First-principles data

Crystal & System & Functional & Remark & H-N distance at the transition state (a bond that the reaction forms) [Å] & Si-O distance at the transition state (a bond that the reaction forms) [Å] & O-H distance at the transition state (a bond that the reaction breaks) [Å] & Si-N distance at the transition state (a bond that the reaction breaks) [Å] \\
\hline
hydroxylated α-cristobalite SiO$_{2}$(101) (single silanols, 4.9 OH/nm²) & reaction Sn-O-H* + SiMe3(NMe2) → Sn-O-SiMe3* + HNMe2 (next cycle's ligand exchange; following O-H* + SnCl4 → O-SnCl3* + HCl and then O-SnCl3* + H2O → O-SnCl2(OH)* + HCl and then O-SnCl2(OH)* + H2O → O-SnCl(OH)2* + HCl and then O-SnCl(OH)2* + H2O → O-Sn(OH)3* + HCl; the grafted Sn is bonded to one O and one OH of the surface), periodic cell with a 1.63 nm² cross section & r2SCAN+rVV10 & the reference surface relaxed to a lower form; the saddle covers only a later part of the step; the starting fragment isn't quite the equation's & 1.03 & 1.93 & 2.36 & 2.12 \\